When a surface In atom (bonded to 5 O; 1.5 Å below the adsorbate-free surface's top heavy atom) beside the adsorbed product of the step O-H* + Ta(NMe2)5 → O-Ta(NMe2)4* + HNMe2 on hydroxylated (111)-oriented slab of bixbyite In2O3 with 3.4 bridged OH groups per nm² (surface concentration Γ = 0.56 nm⁻²) is calculated with PBEsol ΔSCF on r2SCAN+rVV10 geometries (remark: its lab check passed, but had no case like this; the product may have lower forms), the In 3d5/2 binding energy shift relative to the substrate peak is 0.39 eV.
We ran RPBE ΔSCF on r2SCAN+rVV10 geometries on an In atom (bonded to 3 Cl) of intact adsorbed InCl3 on bare TiN(100) (coverage 0.86 per nm²) (remark: not checked against measurements; partly dissociated, with a bond stretched by over 18%; a charge-transfer final state, so the main line may lie higher) and found that its EB(In 3d5/2) + Φ(adsorbate-free surface) − EB(In 3d5/2 of In bonded to 3 Cl in gas-phase InCl3) is -5.34 eV.
We ran r2SCAN ΔSCF on r2SCAN+rVV10 geometries on a surface In atom (bonded to 3 P, and to O of the adsorbate; 0.4 Å below the adsorbate-free surface's top heavy atom) beside intact adsorbed RuO4 on clean InP(110) (surface concentration Γ = 0.68 nm⁻²) (remark: its lab check passed, but had no case like this; partly dissociated, with a bond stretched by over 18%; at best metastable, as a reacted form is lower) and found that its In 3d5/2 binding energy shift relative to the substrate peak is -0.18 eV, its initial-state contribution to the In 3d5/2 core-level shift relative to the substrate peak is -0.42 eV and its screening component of the substrate-referenced indium 3d5/2 binding-energy shift is 0.24 eV.
When an In atom (bonded to 3 C, and to O of the surface) of intact adsorbed InMe3 on amorphous Si2N2O surface bearing 1.7 NH2, 3.4 OH and 3.4 NH nm⁻² (surface concentration Γ = 0.85 nm⁻²) is calculated with r2SCAN ΔSCF on r2SCAN+rVV10 geometries (remark: not checked against measurements; one small patch, and a learned potential made the glass; the surface is metastable, as it has a lower form), the ΔBE(In 3d5/2) vs. In bonded to 3 C in InMe3(g) is -1.64 eV, the initial-state effect on the In 3d5/2 BE shift, referenced to In with 3 C neighbours in gas-phase trimethylindium is -0.64 eV and the final-state relaxation contribution to the In 3d5/2 XPS shift relative to In bonded to 3 C in the gas-phase InMe3 molecule is -1.00 eV.
When an In atom (in C2H6In; bonded to 2 C, and to Ge of the surface) of the adsorbed product of the step Ge-H* + InMe3 → Ge-InMe2* + CH4 on Ge(100)-(2×1) with two H atoms per dimer, one at each end (surface concentration Γ = 0.78 nm⁻²) is calculated with PBEsol ΔSCF on r2SCAN+rVV10 geometries (remark: not checked against measurements; the product may have lower forms), the ΔBE(In 3d5/2) vs. In bonded to 3 C in InMe3(g) is -1.40 eV.
We ran PBEsol ΔSCF on r2SCAN+rVV10 geometries on a surface In atom (bonded to 3 As, and to C of the adsorbate; 0.1 Å below the adsorbate-free surface's top heavy atom) beside the adsorbed product of the step AlMe3 → AlMe2* + Me* on clean InAs(110) (surface concentration Γ = 0.64 nm⁻²) (remark: its lab check passed, but had no case like this; the product may have lower forms) and found that its In 3d5/2 binding energy shift relative to the substrate peak is -0.23 eV.